Q: What does r2SCAN give for orthorhombic lanthanum dititanate (No. 36) (+2% biaxial strain in the (001) plane) (remark: doubtful)?
A: The direction-averaged hole mass m_h (harmonic mean) is 3.623 m₀.

Task: estimate the PBEsol result for HfO2 (Pca21).
Answer: direction-averaged hole mass m_h (harmonic mean) 1.910 m₀

Task: estimate the PBEsol result for orthorhombic ordered Ga0.5Al0.5P (No. 31) (on the lattice of GaAlAs2).
Answer: direction-averaged hole mass m_h (harmonic mean) 0.225 m₀

Q: What does r2SCAN give for monoclinic ordered Hf0.5Zr0.5Se2 (No. 11) (-1% uniaxial strain along [100]) (remark: doubtful)?
A: The direction-averaged hole mass m_h (harmonic mean) is 0.535 m₀.

Task: estimate the PBE result for monoclinic Ge1 O6 Si2 (No. 5) (+1% biaxial strain in the (001) plane) (remark: doubtful).
Answer: direction-averaged hole mass m_h (harmonic mean) 3.572 m₀

Q: What does r2SCAN+D3(BJ) give for SnSiGe2O8 (P2/m) (+3.38% shear strain between [001] and [010]) (remark: doubtful: the differences between the cells may be largely numerical noise or rounding)?
A: The direction-averaged hole mass m_h (harmonic mean) is 1.435 m₀.

Q: What does PBE+D3(BJ) give for monoclinic ordered WSe0.25S1.75 (No. 8)?
A: The direction-averaged hole mass m_h (harmonic mean) is 0.663 m₀.

Task: estimate the PBE result for rhombohedral Mn3 O6 S1 (No. 146) (remark: doubtful).
Answer: direction-averaged hole mass m_h (harmonic mean) 4.031 m₀

Task: estimate the LDA result for monoclinic ordered In0.75Al0.25N (No. 6) (+2% uniaxial strain along [100]) (remark: doubtful: the gap is so narrow that the bands may be inverted).
Answer: direction-averaged hole mass m_h (harmonic mean) 0.136 m₀

Q: What does LDA give for rhombohedral ordered ScIn0.5Al0.5O3 (No. 146) (remark: doubtful)?
A: The direction-averaged hole mass m_h (harmonic mean) is 1.727 m₀.

Q: What does PBE give for LuScTa2O8 (P2) (-1.5% biaxial strain in the (001) plane) (remark: doubtful)?
A: The direction-averaged hole mass m_h (harmonic mean) is 2.527 m₀.

Q: What does PBE give for tetragonal La1 Lu2 O6 Y1 (No. 123)?
A: The direction-averaged hole mass m_h (harmonic mean) is 0.818 m₀.

Q: What does LDA give for monoclinic Li2 O6 Sb1 Ta1 (No. 12) (remark: doubtful)?
A: The direction-averaged hole mass m_h (harmonic mean) is 2.646 m₀.

Task: estimate the vdW-DF-C09 result for Sn2GeSiO8 (C2/m).
Answer: direction-averaged hole mass m_h (harmonic mean) 2.335 m₀

Task: estimate the revTPSS result for MgCd4Zn3O8 (Pm) (-1.2% uniaxial strain along [001]) (remark: doubtful: the gap is so narrow that the bands may be inverted).
Answer: direction-averaged hole mass m_h (harmonic mean) 0.212 m₀

Q: What does PBEsol give for trigonal C6 Ge1 Si5 (No. 156)?
A: The direction-averaged hole mass m_h (harmonic mean) is 0.605 m₀.

Task: estimate the r2SCAN result for rhombohedral ordered MgGe0.5Si0.5O3 (No. 146).
Answer: direction-averaged hole mass m_h (harmonic mean) 2.268 m₀

Q: What does PBE+D3 give for In2GeSiO7 (Cm) (+3.6% biaxial strain in the (001) plane) (remark: doubtful)?
A: The direction-averaged hole mass m_h (harmonic mean) is 6.914 m₀.

Task: estimate the PBE+D3(BJ) result for Sb2S3 (R-3m) (remark: doubtful: the gap is so narrow that the bands may be inverted).
Answer: direction-averaged hole mass m_h (harmonic mean) 0.261 m₀

Task: estimate the PBEsol result for orthorhombic magnesium hafnate (MgHfO3) (No. 62).
Answer: direction-averaged hole mass m_h (harmonic mean) 0.805 m₀

Task: estimate the MS2 result for AgAuS (Cmcm) (remark: doubtful: it relaxed to a cell whose proportions differ from the given one's by over 8%).
Answer: direction-averaged hole mass m_h (harmonic mean) 0.187 m₀

Task: estimate the PBEsol result for rhombohedral Al1 Ga1 In1 O6 Sc1 (No. 146) (-1% uniaxial strain along [0001]) (remark: doubtful).
Answer: direction-averaged hole mass m_h (harmonic mean) 2.314 m₀

Q: What does GLLB-SC give for NaSbF6 (Fm-3m) (remark: doubtful)?
A: The direction-averaged hole mass m_h (harmonic mean) is 6.893 m₀.

Q: What does rev-vdW-DF2 give for monoclinic Hf1 Pt1 S2 Se2 (No. 10)?
A: The direction-averaged hole mass m_h (harmonic mean) is 0.497 m₀.

Q: What does PBEsol give for hexagonal delafossite copper scandium oxide (-3% biaxial strain in the (0001) plane, other dimensions held) (remark: doubtful)?
A: The direction-averaged hole mass m_h (harmonic mean) is 1.565 m₀ and the mean in-plane stress (negative in compression) is -9.949 GPa.

Q: What does PBEsol give for KNaAl2Te4 (I422)?
A: The direction-averaged hole mass m_h (harmonic mean) is 0.529 m₀, the polycrystalline shear modulus in the Voigt-Reuss-Hill approximation is 13.44 GPa, the VRH-averaged elastic modulus E is 33.78 GPa, the second-order elastic constant C11 is 33.41 GPa and the second-order elastic constant C12 is 18.07 GPa.

Task: estimate the GFN1-xTB (tight binding) result for Mo4S7Se (Cm) (remark: doubtful: it relaxed to a cell whose proportions differ from the given one's by over 8%).
Answer: direction-averaged hole mass m_h (harmonic mean) 1.215 m₀

Q: What does rev-vdW-DF2 give for MgPbO2 (P4mm) (on the lattice of MgSnO2)?
A: The direction-averaged hole mass m_h (harmonic mean) is 1.093 m₀.

Task: estimate the PBEsol result for Pb5SSe2Te2 (R3m) (remark: doubtful).
Answer: direction-averaged hole mass m_h (harmonic mean) 0.111 m₀

Q: What does PBEsol+D3 give for triclinic H2 O3 Te1 (No. 1)?
A: The direction-averaged hole mass m_h (harmonic mean) is 2.337 m₀.

Task: estimate the PBEsol+D3(BJ) result for trigonal ordered Mg0.5Cd0.5S0.5Se0.5 (No. 156) (+3.6% uniaxial strain along [11-20], other dimensions held).
Answer: direction-averaged hole mass m_h (harmonic mean) 0.485 m₀

Task: estimate the PBEsol result for hexagonal B1 Ba1 F2 Ga1 O3 (No. 176).
Answer: direction-averaged hole mass m_h (harmonic mean) 2.737 m₀